We ran binary-encounter-Bethe (BEB) theory on G0W0 levels//ωB97X-D3(BJ) on gaseous SnH(OH)3 (name: hydridotrihydroxotin) (remark: not checked against measurements) and found that its total electron-impact ionization cross section at 100 eV is 9.79 Å², its total electron-impact ionization cross section at 200 eV is 8.13 Å², its total electron-impact ionization cross section at 500 eV is 4.95 Å² and its total electron-impact ionization cross section at 1000 eV is 3.04 Å².